{"compound": "clean (110) facet of W", "system": "diethyl disulfide adsorbed, 1.13 nm² supercell, gas pressure 10 Pa", "method": "transition-state theory on optB88-vdW//r²SCAN+rVV10", "remark": "not checked against measurements; a lower, reacted state exists", "log10 θeq of the intact molecule at 250 °C, neglecting reactions": 0.0}